{"formula": "YInTe3", "sg": "Ama2", "xc": "G0W0 from r2SCAN (with r2SCAN's spin-orbit coupling added)", "computed least direct gap by G0W0 with spin-orbit coupling [eV]": 1.69, "computed excess of the least direct gap over the band gap by G0W0 with spin-orbit coupling [eV]": 0.09}